DFT results

Task: estimate the DFT-HSE06 result for tetragonal YZr2N3 (I4/mmm).
Answer: formation energy -1.82 eV/atom

Task: estimate the DFT-PBEsol result for monoclinic NaAsS2 (C2/c).
Answer: mean electron effective mass 0.35 m_e

Q: What does rVV10 give for hexagonal ReMo3Se8 (P-6m2) (remark: without LO-TO splitting)?
A: The highest zone-center phonon frequency is 328 cm-1.

Q: What does HISS give for Ti2ZnN MAX phase?
A: The lowest optical phonon at the zone centre (negative if imaginary) is 89.44 cm⁻¹.

Task: estimate the HSE12s result for RuRh2Zn (P4/mmm).
Answer: computed band gap 0.00 eV

Task: estimate the WC result for tetragonal V2RhSi2 (P4/mbm) (remark: doubtful: it includes the strain energy of another functional's geometry).
Answer: formation energy -0.58 eV/atom

Q: What does MACE-MPA-0 (machine-learned potential) give for trigonal GaAlBP3 (P3m1)?
A: The volume is 17.8 Å³/atom.

Q: What does DFT-PBEsol give for orthorhombic V2Nb2CN3 (Pmm2)?
A: The volume is 9.7 Å³/atom.

Q: What does DFT-r2SCAN give for Mg2Pd2Al (Immm) (+0.5% uniaxial strain along [001])?
A: The volume is 17.4 Å³/atom.

Q: What does DFT-HSE06 give for trigonal Ta2SiGe3 (P3m1)?
A: The formation energy is 0.76 eV/atom.

Q: What does DFT-HSE06 give for cubic BaCaZnIn (F-43m)?
A: The density of states within about 0.2 eV of the Fermi level is 0.570 states/eV per atom and the mean Fermi velocity is 6.032 10⁵ m/s.

Task: estimate the DFT-PBEsol result for SrNiSeO6 (P312) (at 4 GPa) (remark: without LO-TO splitting).
Answer: highest zone-center phonon frequency 717 cm-1

Task: estimate the DFT-HSE06 result for Rh5Au (P4/mmm) (remark: without LO-TO splitting).
Answer: highest zone-center phonon frequency 240 cm-1

Q: What does DFT (LDA) give for Hf2VN3 (Immm)?
A: The net magnetic moment is 0.00 μB/atom.

Task: estimate the DFT-r2SCAN result for orthorhombic La2O3 (Pbcn).
Answer: static dielectric constant 26.0
When La2O3 (P-3m1) is measured, the static permittivity is 30 (approximate value).

Task: estimate the DFT-PBEsol result for orthorhombic Cs2CdSe2 (Ibam).
Answer: volume 37.4 Å³/atom

Task: estimate the DFT-HSE06 result for orthorhombic Nb2VAlN2 (Imm2) (remark: doubtful: the average over energy may be far from the value at the Fermi level itself, and can even change the other way).
Answer: density of states within about 0.2 eV of the Fermi level 0.409 states/eV per atom

Q: What does DFT-PBEsol give for tetragonal BaSrMg2 (P4/mmm)?
A: The volume is 37.1 Å³/atom.

Task: estimate the DD-RSH-CAM result for SeO2 (C2/c).
Answer: computed smallest direct gap 5.348 eV

Task: estimate the rSCAN result for lonsdaleite-type Sn.
Answer: computed band gap 0.00 eV
Experimentally, Sn (α, Fd-3m) has a band gap of 0.0 eV (0 K).

Task: estimate the rev-vdW-DF2 result for trigonal IrTeI (P3m1).
Answer: computed smallest direct gap 0.774 eV

Q: What does DFT-HSE06 give for rhombohedral Ga5P2As2Sb (R3m)?
A: The computed band gap is 0.50 eV.

Task: estimate the SevenNet-l3i5 (machine-learned potential) result for trigonal SrYZn2Ga2 (P-3m1) (remark: without LO-TO splitting).
Answer: highest zone-center phonon frequency 182 cm-1

Task: estimate the r2SCAN+D3(BJ) result for triclinic Al4Te3SeAt4 (P1) (remark: doubtful).
Answer: mean electron effective mass 0.38 m_e